Computed values

α-quartz SiO2(0001) with a geminal silanol density of 9.7 nm⁻², C atom (in C12H33N4Zr; bonded to 3 H and C; C-C 1.52 Å; one of 3 alike) of reacted Zr(NEtMe)4 (turned into C12H33N4Zr (with H from the slab, on O)), coverage 0.70 × 10¹⁴ cm⁻²
functional: PBEsol ΔSCF on r2SCAN+rVV10 geometries
remark: its lab check passed, but had no case like this; other products may be lower
C 1s core ionization energy (relative to the vacuum level of the surface with no adsorbate, calibrated using one experimental peak): 290.00 eV

gaseous Ir(EtCp)(C2H4)2, name: (ethylcyclopentadienyl)bis(ethylene)iridium
functional: B2GP-PLYP-D3(BJ)//ωB97X-D3(BJ)
remark: not checked against measurements
vertical ionization energy: 7.38 eV
first adiabatic ionization energy: 6.90 eV

dimer-reconstructed Si(100)-(2×1) surface with each dimer atom capped by one F, etch step (*Si)2(*SiF)Si• + Cl2(g) → (*Si)2(*SiF)SiCl + Cl(g) (the dangling bond taking Cl from Cl2), surface area of 1.18 nm² per cell
functional: r2SCAN+rVV10
remark: not checked against measurements; without the halogen atom's spin-orbit coupling
energy of adsorption before the reaction step (negative if bound): -0.30 eV

NaCl-type AlN with Sc substituting 8.33% of the cations, cell and ions relaxed to zero stress, single Al44Sc4N48 SQS cell
functional: PBEsol
remark: the same calculation in r2SCAN+rVV10 missed its lab check
E − E_wz: 159.8 meV per formula unit

cubic O3SrTi, Sb_{Ti}
functional: HSE06
remark: this method missed its lab check
most positive stable charge state: 1 e
minimum stable charge state: 0.00 e

amorphous In-Ga-Zn oxide (In:Ga:Zn = 5:1:6), O atom (bonded to 2 In and 2 Zn at 1.92 to 2.25 Å), defect-free, quenched sample 1
functional: LAK on r2SCAN geometries
remark: such values missed their lab check; a learned potential made the glass; the sign means little, as η is near 1
C_Q(¹⁷O): -1.77 MHz

Cl substituting for Si at the (114)[1-10] symmetric tilt grain boundary in C11b MoSi2, one solute atom per 0.81 nm²
functional: PBEsol
remark: not checked against measurements; the fracture surfaces are metastable
ΔW_sep per solute atom (Rice-Wang), as-cleaved solute site, negative for embrittlement: -2.25 eV

formation of Mo(NH)(OH)Cl* and Cl* from Mo(NH)(OH)Cl2* on the Mo/N-terminated β-Mo2N(001) slab
functional: harmonic transition-state theory on RPBE//rev-vdW-DF2
remark: the program warned about an electronic state
200 °C forward rate constant, log10(k/s⁻¹): 5.4
300 °C forward rate constant, log10(k/s⁻¹): 6.8
400 °C forward rate constant, log10(k/s⁻¹): 7.7
log10(k_rev/s⁻¹) at 300 °C, per site at unit coverages: 7.7

lutetium-doped wurtzite Al0.83Sc0.17N (12.5% of cation sites), cell and ions relaxed to zero stress, single Al34Sc8Lu6N48 SQS cell
functional: HSE06
remark: not checked against measurements
a-axis lattice constant: 3.269 Å
c-axis lattice constant: 5.028 Å

N on O's site in amorphous InGaZnO4 of low density (4.75 g/cm³), at an O site originally bonded to Ga at 1.84 Å, Ga at 2.02 Å, In at 2.25 Å, Zn at 2.35 Å, Fermi level at the conduction band minimum, against ½N2 and ½O2
functional: r2SCAN
remark: a learned potential made the glass; not checked against measurements, and a related check on crystals missed; one site in one model
E_form, charge state +1: 5.39 eV
E_form, charge state -1: 3.95 eV

splitting of an adsorbed CN species into atomic C and atomic N, both adsorbed on Ir(111)
functional: harmonic transition-state theory on optB88-vdW//rev-vdW-DF2
remark: the same calculation in rev-vdW-DF2 missed its lab check on barriers
200 °C forward rate constant, log10(k/s⁻¹): -4.7
300 °C forward rate constant, log10(k/s⁻¹): -1.8
400 °C forward rate constant, log10(k/s⁻¹): 0.3
log10(k_rev/s⁻¹) at 300 °C, per site at unit coverages: -4.0

amorphous InGaO_x (In/Ga = 1/2), Ga atom (neighbours O at 1.83, 1.87 and 1.88 Å; H at 1.59 Å; nearest metal In at 2.87 Å; 1.59 Å from the defect) at an O vacancy holding one H (charge +1; as H on metal; the missing O was bonded to 1 In and 2 Ga; nearest metals Ga at 1.9 Å, Ga at 2.0 Å, In at 2.3 Å, In at 3.3 Å and Ga at 3.5 Å)
functional: LAK ΔSCF on r2SCAN geometries
remark: not checked against measurements; a learned potential made the glass; without the cell's charged background, about 0.2 eV higher per unit of positive charge
core-electron binding energy shift ΔCEBE of Ga 2p from the Ga mean in the defect-free film: 0.01 eV

tetragonal polymorph of HfO2 (P42/nmc) with silicon replacing 6.25% of the host cations, Hf30Si2O64 SQS supercell, one configuration, matched to the polar phase's (111) plane at -1% biaxial strain, own lowest-energy orientation
functional: r2SCAN
remark: the same calculation in r2SCAN+rVV10 missed its lab check; the tetragonal cell is distorted, and is tetragonal only on average
relative energy (polar Pca2_1 film = 0): -28.6 meV per formula unit

bare, unpassivated (001) surface of the C54 polymorph of TiSi2, Zr atom (bonded to 4 Cl, and to 2 Si and 2 Ti of the surface) of intact adsorbed ZrCl4, coverage 0.64 × 10¹⁴ cm⁻²
functional: PBEsol ΔSCF on r2SCAN+rVV10 geometries
remark: not checked against measurements; the thin slab distorts; the surface is metastable, as it has a lower form; partly dissociated, with a bond stretched by over 18%; less sure for a transition metal in a compound
zirconium 3d5/2 core-electron binding energy shift (ΔCEBE) from Zr bonded to 4 Cl in gaseous ZrCl4, after addition of the work function of the surface without adsorbate: -5.49 eV

single Ir atom on free-standing graphene with a V4 pore formed by removing a C atom together with its three nearest neighbours, 6 rim atoms each capped by one H, at the transition state for crossing the sheet
functional: r2SCAN+rVV10
remark: the spin state depends on the k-mesh
Hirshfeld spin moment of Ir: 0.00 Bohr magnetons
total magnetic moment: 0 Bohr magnetons

SiH2(NMe2)2 adsorbed on bare Rh(111), coverage 1.01 per nm², intact
functional: r2SCAN+rVV10
remark: at best metastable, as a reacted form is lower in r2SCAN+rVV10
E_def(surface): 0.02 eV
adsorbate distortion energy: 0.15 eV
adsorbate-slab interaction energy, excluding deformation energies: -1.43 eV
nonlocal dispersion component of E_ads: -0.67 eV